formula, case, functional, remark, "EF relative to the CB edge (undoped host, equal number of excess electrons, jellium countercharge) [eV]"
"Br-substituted β-Ga₂O₃ (C2/m, Br on O sites, Br/(Br+O) = 5.56 at.%, 3.2×10²¹ cm⁻³)", "periodic array of neutral dopants, site beside 3 Ga (1 of them tetrahedral), at the undoped r2SCAN lattice, no spin-orbit coupling", LAK on r²SCAN geometries, not checked against measurements; forms that distort the whole host were lower, 1.889